{"formula": "adsorbed CF3 on the hydroxylated (-111) surface of monoclinic HfO2, with 2.3 terminal and 2.3 bridging OH groups per nm²", "case": "molecularly adsorbed at 0.76 per nm²", "xc": "r2SCAN+rVV10", "remark": "a bond of the surface opens", "shortest bond from adsorbate F to surface Hf [Å]": 2.35, "shortest bond from adsorbate C to surface O [Å]": 1.26, "length of the shortest O-H···F H-bond, measured from the surface H atom to the acceptor [Å]": 2.18, "largest C-F bond length change upon adsorption [Å]": 0.141}